We ran DFT-r2SCAN on IrSn₄ (space group Ccce) (-3.6% biaxial strain in the (010) plane, other dimensions held) and found that its avg. NN distance r_NN is 2.714 Å, its minimum first-shell distance around Ir is 2.714 Å and its longest center-to-vertex distance in the Ir coordination polyhedron is 2.716 Å.
We ran r2SCAN+D3(BJ) on GaSeTeTl (space group P-6m2) (-4.5% biaxial strain in the (0001) plane, other dimensions held) and found that its avg. NN distance r_NN is 2.644 Å, its minimum first-shell distance around Ga is 2.415 Å and its longest center-to-vertex distance in the Ga coordination polyhedron is 2.491 Å.
We ran DFT-r2SCAN on TaNb4 (space group C2/m) (on the lattice of ZrNb4) and found that its avg. NN distance r_NN is 2.867 Å and its average Ta-site bond length (14 nearest neighbors) is 3.091 Å.
When CrRh4NiAl2 (space group P4/mmm) (on the lattice of CrRh4NiGa2) is calculated with DFT-PBEsol, the avg. NN distance r_NN is 2.567 Å and the average Al-site bond length (8 nearest neighbors) is 2.568 Å.